Simulation summary

At the LDA level, WNbO4 in I41md, #109 (constrained to the WVO4 lattice) shows a N(E) within ~0.4 eV of EF of 0.292 states/eV per atom.
At the PBEsol level, ordered Zn0.4Cd0.6S0.2Se0.8 in Imm2, #44 shows a B0 of 59 GPa.
According to PET-OMat-S (machine-learned potential), Ni4Ge in P-1, #2 has a formation energy of -0.17 eV per atom.
According to PBEsol, ScIn2SiO2 in C2/c, #15 (at p = 1 GPa) has a V/N of 17.3 Å^3/atom.
According to r²SCAN, niobium monosulfide in Fm-3m, #225 has a ρ of 6.478 g/cm3, a mean nearest-neighbour distance of 2.521 angstrom, a lattice parameter a of 5.041 angstrom and a shortest distance between niobium and a neighbouring atom of 2.521 angstrom.
At the r²SCAN level, YFe2GeP in I4mm, #107 (+1.2% [110] uniaxial strain) shows a N(E) within ~0.2 eV of EF of 0.504 states/eV per atom, a strain energy Es of 1.728 meV per atom and a uniaxial stress σ (positive in tension) of 3.252 GPa.
At the MACE-MPA-0 (machine-learned potential) level, Co2AuAl4 in Imm2, #44 (remark: doubtful: it relaxed to a cell whose proportions differ from the given one's by over 8%; without LO-TO splitting) shows a highest phonon wavenumber at q = 0 (without LO–TO splitting) of 359 cm⁻¹.
According to r²SCAN, C12H10Cl2CdN2O4 in P-1, #2 has a computed lowest direct band-gap energy E_dir of 2.868 eV.